Simulation summary

- La2InSiH3 (space group Amm2): r2SCAN E_form -0.7 eV atom⁻¹
- Bi2ICl (space group C2/m): r²SCAN+D3 E_form -0.5 eV atom⁻¹
- CaMgP2O7 (space group C2): r2SCAN E_form -2.9 eV atom⁻¹
- SnAlNaS4 (space group I-4): r2SCAN E_form -1.0 eV atom⁻¹
- Zr2CTe2 (space group R-3m): r²SCAN+rVV10 E_form -0.9 eV atom⁻¹
- Be2As2Te (space group P2221): r2SCAN E_form -0.2 eV atom⁻¹
- BiNH2S (space group Immm): optB86b-vdW E_form -0.2 eV atom⁻¹
- Cs2Ge3O7 (space group P-421m): r²SCAN+rVV10 E_form -1.9 eV atom⁻¹
- Ba2Na4O (space group P-3m1): r²SCAN+rVV10 E_form -0.7 eV atom⁻¹
- scandium iodide (ScI3) (space group R-3): vdW-DF-cx E_form -1.3 eV atom⁻¹ [observed: formation enthalpy = -552 kJ/mol (FeCl3 type, 298 K)]
- germanium telluride (GeTe) (space group Pmc21): r²SCAN+D4 E_form 0.0 eV atom⁻¹ [observed: GeTe (R3m): formation enthalpy = -33.5 kJ/mol]
- In2BaTe4 (space group Cccm): r²SCAN+rVV10 E_form -1.0 eV atom⁻¹